DFT results

rhombohedral MnGa in R3̄m, No. 166, substitutional vanadium impurity at the Mn site (site 1 of 3), site fraction 1/13 | DFT-r2SCAN (remark: doubtful) | cell length a 12.83 angstrom | length of lattice vector c 7.905 angstrom | doped-site bond distance d_avg, averaged over the 12 nearest neighbours 2.602 angstrom | change in average atomic volume 1.521 %
tetragonal CaZn₂Al₂ in P4/nmm, No. 129 | DFT-r2SCAN | cell length a 4.159 angstrom | length of lattice vector c 11.11 angstrom
triclinic Ti₂NbPd₈ in P1̄, No. 2, substitutional Au impurity at the Pd site (site 1 of 4), site fraction 1/24 | DFT-r2SCAN | cell length a 3.965 angstrom | unit-cell parameter b 6.394 angstrom | length of lattice vector c 7.272 angstrom | doped-site bond distance d_avg, averaged over the 12 nearest neighbours 2.840 angstrom | change in average atomic volume 0.456 %
FeCoNi2B2 in Cm, Zn substituting for Co, 1 in 6 | DFT-r2SCAN | cell length a 7.063 angstrom | unit-cell parameter b 4.194 angstrom | length of lattice vector c 5.021 angstrom | doped-site bond distance d_avg, averaged over the 15 nearest neighbours 2.505 angstrom | change in average atomic volume 0.705 %
tetragonal Sr₂NiBiO₆ in I4/mmm, No. 139 | DFT-r2SCAN | cell length a 5.656 angstrom | length of lattice vector c 8.006 angstrom | D_calc 6.988 g cm⁻³ | average nearest-neighbor distance 2.107 angstrom | average distance from Sr to its 12 nearest neighbors 2.831 angstrom
tetragonal calcium nickel nitride in P4₂/mmc, No. 131, substitutional C impurity at the N site, site fraction 1/8 | DFT-r2SCAN | cell length a 3.531 angstrom | length of lattice vector c 7.082 angstrom | doped-site bond distance d_avg, averaged over the 2 nearest neighbours 1.749 angstrom | change in average atomic volume 0.998 %
monoclinic PtSSe in C2/m, No. 12 | HSE06+D3 | cell length a 21.74 angstrom | unit-cell parameter b 3.620 angstrom | length of lattice vector c 6.264 angstrom | D_calc 8.598 g cm⁻³ | average nearest-neighbor distance 2.409 angstrom | β (conventional cell) 106.3 degrees
trigonal Hf₂TaSe₃Te₃ in P3m1, No. 156 | r2SCAN+D3(BJ) | cell length a 3.754 angstrom | length of lattice vector c 19.62 angstrom
monoclinic cobaltous chromate in C2/c, No. 15 | DFT-r2SCAN | cell length a 5.493 angstrom | unit-cell parameter b 8.166 angstrom | length of lattice vector c 6.206 angstrom
tetragonal Ti₄MoAl₃ in P4/mmm, No. 123 | DFT-r2SCAN | cell length a 4.336 angstrom | length of lattice vector c 6.783 angstrom
trigonal Sc₃CoAl₃Sn₂ in P31m, No. 157, substitutional In impurity at the Al site, site fraction 1/9 | DFT-r2SCAN | cell length a 7.007 angstrom | length of lattice vector c 4.073 angstrom | doped-site bond distance d_avg, averaged over the 10 nearest neighbours 2.907 angstrom | change in average atomic volume 1.404 %
chalcostibite CuSbS2 in Pnma, V substituting for Sb, 1 in 8 | DFT-r2SCAN | cell length a 6.102 angstrom | unit-cell parameter b 3.773 angstrom | length of lattice vector c 14.19 angstrom | doped-site bond distance d_avg, averaged over the 3 nearest neighbours 2.398 angstrom | change in average atomic volume -2.754 %
Mg2Si in Pnma | DFT-r2SCAN | cell length a 6.997 angstrom | unit-cell parameter b 4.196 angstrom | length of lattice vector c 7.990 angstrom
trigonal Ga₆TeSe₂S₃ in P3m1, No. 156 | r2SCAN+D3(BJ) | cell length a 3.725 angstrom | length of lattice vector c 23.84 angstrom
tetragonal CoPtNi₃Al₅ in P4mm, No. 99, substitutional Hg impurity at the Al site (site 5 of 5), site fraction 1/20 | DFT-r2SCAN | cell length a 2.866 angstrom | length of lattice vector c 15.05 angstrom | doped-site bond distance d_avg, averaged over the 8 nearest neighbours 2.616 angstrom | change in average atomic volume 1.455 %
Cd8S2Se5Te in Cm, N substituting for S (site 2 of 2), 1 in 4 | DFT-r2SCAN | cell length a 29.18 angstrom | unit-cell parameter b 4.211 angstrom | length of lattice vector c 7.492 angstrom | doped-site bond distance d_avg, averaged over the 4 nearest neighbours 2.183 angstrom | change in average atomic volume -3.112 %
orthorhombic Pb₂STe in Pmc2₁, No. 26, substitutional Bi impurity at the Pb site (6-fold site), site fraction 1/16 | DFT-r2SCAN | cell length a 4.403 angstrom | unit-cell parameter b 7.285 angstrom | length of lattice vector c 8.249 angstrom | doped-site bond distance d_avg, averaged over the 6 nearest neighbours 3.227 angstrom | change in average atomic volume 0.579 %
NbWMo2Si8 in P4/mmm | DFT-r2SCAN | cell length a 3.219 angstrom | length of lattice vector c 15.85 angstrom
cubic LaCu₇O₁₂ in Im3̄, No. 204, substitutional Pt impurity at the Cu site (6-fold site), site fraction 1/14 | DFT-r2SCAN | cell length a 7.333 angstrom | doped-site bond distance d_avg, averaged over the 6 nearest neighbours 1.990 angstrom | change in average atomic volume 1.799 %
natrochalcite-type NaH₃Co₂Mo₂O₁₀, substitutional Cu impurity at the Co site, site fraction 1/4 | DFT-r2SCAN | cell length a 9.351 angstrom | unit-cell parameter b 6.342 angstrom | length of lattice vector c 7.618 angstrom | doped-site bond distance d_avg, averaged over the 6 nearest neighbours 2.093 angstrom | change in average atomic volume 0.908 %
monoclinic ScNi₅Ga₇ in C2, No. 5 | DFT-r2SCAN | cell length a 9.846 angstrom | unit-cell parameter b 8.252 angstrom | length of lattice vector c 4.988 angstrom
orthorhombic lanthanum iron oxide in Pnma, No. 62, substitutional Zr impurity at the La site, site fraction 1/8 | DFT-r2SCAN | cell length a 5.630 angstrom | unit-cell parameter b 7.852 angstrom | length of lattice vector c 5.511 angstrom | doped-site bond distance d_avg, averaged over the 12 nearest neighbours 2.618 angstrom | change in average atomic volume -0.914 %
MnFe2Pd4Ni5 in P4/mmm, Zn substituting for Mn, 1 in 4 | DFT-PBEsol | cell length a 3.688 angstrom | length of lattice vector c 10.80 angstrom | doped-site bond distance d_avg, averaged over the 12 nearest neighbours 2.535 angstrom | change in average atomic volume -0.088 %
monoclinic Li₂GeZrSe₄ in P2/m, No. 10, substitutional Cl impurity at the Se site (next to 1 Ge, 3 Li and 2 Zr), site fraction 1/16 | DFT-r2SCAN | cell length a 6.697 angstrom | unit-cell parameter b 3.874 angstrom | length of lattice vector c 6.883 angstrom | doped-site bond distance d_avg, averaged over the 6 nearest neighbours 2.885 angstrom | change in average atomic volume -0.148 %